Calculated properties

compound & symmetry & functional & result \\
\hline
Rb2SrNpTe4 & P2/m & r2SCAN+rVV10 shifted to the HSE06 gap & static index of refraction (electronic only) 2.46; high-frequency dielectric constant 6.05; n at 589 nm 2.53; optical anisotropy Δn in the long-wavelength limit 0.272; Δn at 589 nm 0.418; energy at which direct absorption first reaches 1 per micrometre 1.40 eV \\
Ni$_2$Cu$_3$In & P6/mmm & r²SCAN & formation enthalpy 0.0 eV per atom \\